DFT results

Q: What does AM05 give for Cu4Ag (C2/m, #12)?
A: The density of states within about 0.4 eV of the Fermi level is 0.299 states/eV per atom.

Q: What does MS1 give for Zn6SnO8 (Fm-3m)?
A: The calculated smallest direct gap is 1.269 eV.

Task: estimate the DFT (PBEsol) result for LuDyO4 (Cm, #8).
Answer: density of states within about 0.2 eV of the Fermi level 1.111 states/eV per atom, spin polarisation near the Fermi level -100 % and largest spin moment on one atom 4.831 μB

Q: What does DFT (PBEsol) give for AgZn2InO4 (I-42m, #121) (-1% uniaxial strain along [110]) (remark: without LO-TO splitting)?
A: The highest zone-center phonon frequency is 555 cm-1.